- SiO₂ on Si₀.₅Ge₀.₅(001) pseudomorphic to Si, Si dangling bond (backed by two Si and one Ge, a model of the Pb1 centre) near the interface, 1.0 Å into the Si0.5Ge0.5 from interface 1, total charge +1, reaction: Si-H + H in a bond of the channel → bare Si + H2: r2SCAN meta-GGA (remark: one path at one site in one model; the same calculation in HSE06 missed its lab check) energy of the transition state relative to the neutral dangling bond alone, H2 in the gas and a hole at the valence edge of Si0.5Ge0.5 1.26 eV